Calculated properties

Task: estimate the r2SCAN+rVV10 result for a surface O atom (bonded to 3 Al; accepting an H bond from O; 3.0 Å below the adsorbate-free surface's top heavy atom) beside intact adsorbed BH3 on amorphous Al2O3 with 7.2 OH per nm² (coverage 0.90 per nm²) (remark: one small patch, and a learned potential made the glass; the surface is metastable, as it has a lower form; a bond of the surface opens).
Answer: shortest O–Al bond length 1.77 Å, max. O-Al bond distance 1.93 Å and H···A hydrogen-bond length (accepted from O) 1.64 Å